Calculated properties

[LAK on r2SCAN geometries] a-InGaZnO4 obtained at a quenching rate of 3 K ps⁻¹, Ga atom (neighbours O at 1.82, 1.86, 1.87 and 1.90 Å; nearest metal Zn at 2.98 Å; 4.54 Å from the defect) at an O vacancy (charge +1; the missing O was bonded to 1 Ga and 2 Zn; nearest metals Ga at 1.8 Å, Zn at 2.1 Å, Zn at 2.1 Å, Zn at 3.2 Å and Zn at 3.5 Å) (remark: not checked against measurements; a learned potential made the glass; the isotropic part lacks core polarization; this form is never the stable one in HSE06): ⁶⁹Ga Fermi-contact hyperfine constant = 79.4 MHz, gallium-69 principal hyperfine value of least magnitude = 76.1 MHz, principal value of A(⁶⁹Ga) with the second-largest magnitude = 76.5 MHz, ⁶⁹Ga HFC tensor principal value of greatest magnitude = 85.5 MHz